Calculated properties

r2SCAN predicts that a Ga atom (bonded to 4 O; 3.37 Å from the defect) at an O vacancy holding one H (charge +1; as H on metal; the missing O was bonded to 2 Ga and 1 Zn; nearest metals Zn at 1.9 Å, Ga at 2.0 Å, Ga at 2.5 Å, Ga at 3.1 Å and Ga at 3.2 Å) in Ga-Zn-O in the amorphous phase (Ga:Zn at. ratio 2:1) (remark: such values missed their lab check; a learned potential made the glass) has a ⁷¹Ga quadrupole coupling constant (C_Q) of -9.3 MHz and a η (EFG) of 0.21. LAK on r2SCAN geometries gives a Ga atom (bonded to 5 O; 2.96 Å from the defect) at interstitial H (charge -1; as a hydroxyl; nearest metals Ga at 2.4 Å, Ga at 2.6 Å, In at 2.7 Å, Ga at 2.9 Å and In at 2.9 Å) in amorphous In-Ga oxide (In:Ga = 1:2) (remark: such values missed their lab check; a learned potential made the glass; metals trap two of the electrons, and in HSE06 such forms are almost never as stable as charge +1; includes a lasting rearrangement of the glass) a ⁷¹Ga quadrupole coupling constant (C_Q) of 15.2 MHz. HSE06 on r2SCAN geometries gives a Ga atom (bonded to 5 O at 1.84 to 1.98 Å) in amorphous Ga2O3 (a-Ga2O3) (defect-free, melt-quenched sample 7) (remark: such values missed their lab check; a learned potential made the glass) a ⁷¹Ga quadrupole coupling constant (C_Q) of -17.2 MHz. LAK on r2SCAN geometries gives a Ga atom (bonded to 5 O; to 4 O without the defect; 3.84 Å from the defect) at an O vacancy (charge +2; the missing O was bonded to 3 Ga; nearest metals Ga at 1.8 Å, Ga at 1.9 Å, Ga at 2.6 Å, Ga at 3.2 Å and Ga at 3.3 Å) in Ga-Zn-O in the amorphous phase (Ga:Zn at. ratio 5:1) (remark: such values missed their lab check; a learned potential made the glass; includes a lasting rearrangement of the glass) a ⁷¹Ga quadrupole coupling constant (C_Q) of 28.2 MHz. HSE06 on r2SCAN geometries predicts that a Ga atom (bonded to 5 O at 1.85 to 2.00 Å) in amorphous In-Ga-Zn oxide (In:Ga:Zn = 3:1:1) (defect-free, quenched sample 7) (remark: such values missed their lab check; a learned potential made the glass) has a ⁷¹Ga quadrupole coupling constant (C_Q) of -25.5 MHz. HSE06 on r2SCAN geometries predicts that a Ga atom (neighbours O at 1.80, 1.84, 1.87 and 1.94 Å; nearest metal Ga at 2.80 Å; 3.7 Å from the defect) at interstitial H (charge +1; as a hydroxyl; nearest metals Ga at 2.5 Å, In at 2.7 Å, In at 2.8 Å, Ga at 3.1 Å and In at 3.1 Å) in In-Ga-O in the amorphous phase (In:Ga at. ratio 2:1) (remark: such values missed their lab check; a learned potential made the glass; includes a lasting rearrangement of the glass) has a ⁷¹Ga quadrupole coupling constant (C_Q) of 18.5 MHz and a η (EFG) of 0.74. HSE06 on r2SCAN geometries predicts that a Ga atom (bonded to 4 O; 3.85 Å from the defect) at an O vacancy (charge +2; the missing O was bonded to 1 In and 1 Ga; nearest metals In at 2.3 Å, Zn at 2.9 Å, Ga at 3.1 Å, In at 3.2 Å and In at 3.3 Å) in amorphous InGaZnO4 cooled from the melt at 3 K/ps (remark: such values missed their lab check; a learned potential made the glass; includes a lasting rearrangement of the glass) has a ⁷¹Ga quadrupole coupling constant (C_Q) of -21.6 MHz. HSE06 on r2SCAN geometries gives a Ga atom (bonded to 4 O at 1.80 to 1.91 Å) in amorphous InGaZnO_x (In/Ga/Zn molar ratio 3/2/1) (defect-free, melt-quenched sample 8) (remark: such values missed their lab check; a learned potential made the glass) a ⁷¹Ga quadrupole coupling constant (C_Q) of 21.4 MHz. r2SCAN predicts that a Ga atom (bonded to 4 O and 1 H; to 4 O without the defect; 1.94 Å from the defect) at an O vacancy with one H 4.1 Å away (charge +1; as H on metal; the missing O was bonded to 3 Ga; the metals nearest to the vacant site are Ga at 2.2 Å, Ga at 2.6 Å, Ga at 2.9 Å, Ga at 3.1 Å and Ga at 3.1 Å) in In-Ga-O in the amorphous phase (In:Ga at. ratio 1:5) (remark: such values missed their lab check; a learned potential made the glass) has a ⁷¹Ga quadrupole coupling constant (C_Q) of -20.7 MHz and a η (EFG) of 0.66. HSE06 on r2SCAN geometries predicts that a Ga atom (bonded to 4 O at 1.83 to 1.86 Å) in amorphous In-Ga-Zn oxide (In:Ga:Zn = 2:3:1) (defect-free, quenched sample 8) (remark: such values missed their lab check; a learned potential made the glass) has a ⁷¹Ga quadrupole coupling constant (C_Q) of 10.4 MHz. HSE06 on r2SCAN geometries gives a Ga atom (bonded to 4 O at 1.80 to 1.90 Å) in In-Ga-O in the amorphous phase (In:Ga at. ratio 1:1) (defect-free, melt-quenched sample 6) (remark: such values missed their lab check; a learned potential made the glass) a ⁷¹Ga quadrupole coupling constant (C_Q) of -24.6 MHz. HSE06 on r2SCAN geometries gives a Ga atom (bonded to 4 O at 1.81 to 1.92 Å) (the 5th highest in coupling of 6 such) in Ga-Zn-O in the amorphous phase (Ga:Zn at. ratio 1:1) (defect-free, melt-quenched sample 3) (remark: such values missed their lab check; a learned potential made the glass) a ⁷¹Ga quadrupole coupling constant (C_Q) of -17.0 MHz. LAK on r2SCAN geometries gives a Ga atom (bonded to 4 O; to 5 O without the defect; 2.70 Å from the defect) at an O vacancy with one H 2.8 Å away (charge -1; as H on metal; the missing O was bonded to 1 In, 1 Ga and 2 Zn; the metals nearest to the vacant site are Ga at 1.5 Å, In at 1.8 Å, Zn at 2.7 Å, Zn at 2.9 Å and Zn at 3.0 Å) in amorphous InGaZnO_x (In/Ga/Zn molar ratio 3/1/2) (remark: such values missed their lab check; a learned potential made the glass; it may ionize in a larger cell; metals trap two of the electrons, and in HSE06 such forms are almost never as stable as charge +1) a ⁷¹Ga quadrupole coupling constant (C_Q) of 20.8 MHz. r2SCAN gives a Ga atom (with a share of the trapped electrons; neighbours O at 1.94, 1.94 and 2.08 Å; nearest metal Ga at 2.37 Å; 0.96 Å from the defect) at an O vacancy (charge 0; the missing O was bonded to 2 Ga and 1 Zn; nearest metals Ga at 1.0 Å, Ga at 2.0 Å, Zn at 2.4 Å, Zn at 3.1 Å and Zn at 3.6 Å) in amorphous InGaZnO_x (In/Ga/Zn molar ratio 1/3/6) (remark: such values missed their lab check; a learned potential made the glass) a ⁷¹Ga quadrupole coupling constant (C_Q) of 26.8 MHz and a η (EFG) of 0.67. LAK on r2SCAN geometries gives a Ga atom (bonded to 4 O; 3.57 Å from the defect) at an O vacancy (charge +2; the missing O was bonded to 3 In; nearest metals In at 2.5 Å, In at 2.6 Å, In at 2.9 Å, Ga at 3.1 Å and In at 3.2 Å) in amorphous In-Ga oxide (In:Ga = 3:1) (remark: such values missed their lab check; a learned potential made the glass; includes a lasting rearrangement of the glass) a ⁷¹Ga quadrupole coupling constant (C_Q) of -21.3 MHz. r2SCAN gives a Ga atom (bonded to 4 O at 1.83 to 1.90 Å) in amorphous In-Ga-Zn oxide (In:Ga:Zn = 5:1:6) (defect-free, quenched sample 5) (remark: such values missed their lab check; a learned potential made the glass) a ⁷¹Ga quadrupole coupling constant (C_Q) of -10.3 MHz and a η (EFG) of 0.86. r2SCAN predicts that a Ga atom (with a share of the trapped electrons; neighbours O at 1.86, 1.87 and 1.92 Å; nearest metal Zn at 2.62 Å; 1.54 Å from the defect) at an O vacancy (charge 0; the missing O was bonded to 2 Ga and 1 Zn; nearest metals Ga at 1.5 Å, Ga at 1.5 Å, Zn at 2.0 Å, Ga at 2.9 Å and Zn at 3.5 Å) in amorphous InGaZnO_x (In/Ga/Zn molar ratio 1/3/2) (remark: such values missed their lab check; a learned potential made the glass; the sign means little, as η is near 1) has a ⁷¹Ga quadrupole coupling constant (C_Q) of 12.2 MHz and a η (EFG) of 0.85. r2SCAN gives a Ga atom (bonded to 4 O; 3.48 Å from the defect) at interstitial H (charge -1; as H on metal; nearest metals Zn at 1.6 Å, Ga at 1.7 Å, Ga at 3.5 Å, In at 3.5 Å and In at 3.6 Å) in amorphous InGaZnO_x (In/Ga/Zn molar ratio 1/1/2) (remark: such values missed their lab check; a learned potential made the glass; usually not the lowest form at this charge) a ⁷¹Ga quadrupole coupling constant (C_Q) of 19.9 MHz and a η (EFG) of 0.21. r2SCAN predicts that a Ga atom (bonded to 4 O at 1.81 to 1.89 Å) (the 3rd highest in coupling of 4 such) in amorphous In-Ga-Zn oxide (In:Ga:Zn = 1:4:1) (defect-free, quenched sample 3) (remark: such values missed their lab check; a learned potential made the glass) has a ⁷¹Ga quadrupole coupling constant (C_Q) of 13.5 MHz and a η (EFG) of 0.50.